Computed values

HSE gives Mg4ZnHgO6 in C2/m, #12 (remark: doubtful: the cell and its end members may not have kept one structure) an enthalpy of mixing ΔH_mix from the C2/m end members Mg5HgO6 and Zn5HgO6 of -3.048 meV atom⁻¹.